Simulation summary

When the gas-phase dissociative electron attachment e⁻ + C6H6 → Ph + H⁻ (parent molecule: benzene) is calculated with r2SCAN-D4//ωB97X-D3(BJ) (remark: not checked against measurements), the minimum energy thermochemically required for the reaction at 0 K is 3.88 eV.

When the gas-phase ion-pair formation e⁻ + V(NEtMe)3 → V(NEtMe)2⁻ + NEtMe⁺ (rearranged) + e⁻ is calculated with PBE0-D3(BJ)//ωB97X-D3(BJ) (remark: not checked against measurements), the minimum energy thermochemically required for the reaction at 0 K is 7.90 eV.

We ran r2SCAN-D4//ωB97X-D3(BJ) on dissociative ionization of gaseous ZnCl2(OH2) into ZnCl(OH2) + Cl⁺ + 2 e⁻ by electron impact (remark: not checked against measurements) and found that its minimum energy thermochemically required for the reaction at 0 K is 17.55 eV.

We ran r2SCAN-D4//ωB97X-D3(BJ) on the gas-phase dissociative ionization e⁻ + MoOCl(NEtMe) → MoCl(NEtMe) + O⁺ + 2 e⁻ (remark: not checked against measurements; a ground state's spin is unsure) and found that its minimum energy thermochemically required for the reaction at 0 K is 20.35 eV.

When the gas-phase ion-pair formation e⁻ + BCl2(dmp) → BCl(dmp)⁺ + Cl⁻ + e⁻ (dmp: 3-dimethylaminopropyl) is calculated with B2GP-PLYP-D3(BJ)//ωB97X-D3(BJ) (remark: not checked against measurements), the minimum energy thermochemically required for the reaction at 0 K is 6.04 eV.

We ran ωB97M-V//ωB97X-D3(BJ) on the gas-phase dissociative ionization e⁻ + MoCl2(PMe3) → MoCl(PMe3)⁺ + Cl + 2 e⁻ (remark: not checked against measurements) and found that its minimum energy thermochemically required for the reaction at 0 K is 10.54 eV.

When Cl atom elimination upon electron attachment to isolated SiCl(NH3) yielding Si(NH3)⁻ as fragments held weakly together is calculated with r2SCAN-D4//ωB97X-D3(BJ) (remark: not checked against measurements), the minimum energy thermochemically required for the reaction at 0 K is 3.66 eV.

We ran PBE0-D3(BJ)//ωB97X-D3(BJ) on the reaction IrO2Cl(g) + e⁻ → IrO2⁺(g) + Cl(g) + 2e⁻ (remark: not checked against measurements) and found that its minimum energy thermochemically required for the reaction at 0 K is 14.05 eV.

When the gas-phase dissociative ionization e⁻ + AlH(OSiMe3) → Al(OSiMe3) + H⁺ + 2 e⁻ is calculated with ωB97M-V//ωB97X-D3(BJ) (remark: not checked against measurements), the minimum energy thermochemically required for the reaction at 0 K is 14.74 eV.

We ran PBE0-D3(BJ)//ωB97X-D3(BJ) on gas-phase negative ion formation via e⁻ + CrOCl3 → CrOCl2⁻ + Cl (remark: not checked against measurements) and found that its minimum energy thermochemically required for the reaction at 0 K is -0.75 eV.

When the gas-phase dissociative electron attachment e⁻ + PMe2(NCO) → PMe(NCO)⁻ + CH3 is calculated with r2SCAN-D4//ωB97X-D3(BJ) (remark: not checked against measurements), the minimum energy thermochemically required for the reaction at 0 K is 1.69 eV.

When the gas-phase dissociative ionization e⁻ + ZnCpCl → ZnCl⁺ + Cp + 2 e⁻ is calculated with r2SCAN-D4//ωB97X-D3(BJ) (remark: not checked against measurements), the minimum energy thermochemically required for the reaction at 0 K is 11.88 eV.